Calculated properties

RPBE on r2SCAN geometries run on TaN (tantalum nitride) in P-6m2, #187, Cr_Ta center finished: local magnetic moment on Cr = 1.40 μ_B
hybrid DFT (HSE06) run on AlN in the wurtzite structure with 25% Mg and 25% Hf cation substitution and sequential dopant filling of adjacent basal planes, stress-free, Al24Mg12Hf12N48 cell, single domain (remark: the same calculation in r2SCAN+rVV10 missed its lab check) finished: piezoelectric charge constant d33 = 10.9 pm/V, piezoelectric charge constant d31 = -4.6 pm/V, piezoelectric charge constant d15 = -5.8 pm/V, d33,f (clamped film, along c) = 6.34 pm/V
HSE06 ΔSCF on r2SCAN+rVV10 geometries run on hydroxylated α-cristobalite SiO2(101) (single silanols, 4.9 OH/nm²), F atom (in ClF2; bonded to Cl; F-Cl 1.64 Å) of reacted ClF3 (split into ClF2HO (with OH from the slab, with no bond to the surface) and F (on Si)), coverage 0.61 per nm² (remark: not checked against measurements; other products may be lower; less sure, as electrons probably drifted into a level that the hole pulls down) finished: F 1s CLS relative to gas-phase ClF3 (F bonded to Cl, averaged over 3 atoms) = -0.60 eV
RPBE ΔSCF on r2SCAN+rVV10 geometries run on adsorbate-free Cu (111) facet, surface Cu atom (bonded to 9 Cu, and to In of the adsorbate; level with the adsorbate-free surface's top heavy atom; one of 2 alike) beside reacted InI3 (split into In (on Cu) and 3 × I (on Cu)), coverage 1.14 per nm² (remark: its lab check passed, but had no case like this; other products may be lower) finished: BE(Cu 2p3/2) relative to the Fermi edge with single-line experimental calibration = 932.81 eV, ΔE_B(Cu 2p3/2) relative to the substrate line = 0.00 eV